DFT results

## monoclinic HfO₂, Hf-site Lu, charge 0, spin 1/2, about C1 symmetry, nucleus: Hf with 7 O at 2.04 to 2.22 Å, 2.21 Å from the atom with the most spin
r2SCAN on HSE06 geometries results
remark: a lower, rearranged state exists; the isotropic part lacks core polarization
¹⁷⁷Hf isotropic hyperfine parameter a_iso: -13.6 MHz
¹⁷⁷Hf dipolar HFC A_dip (A∥ = A_iso + 2A_dip): -0.56 MHz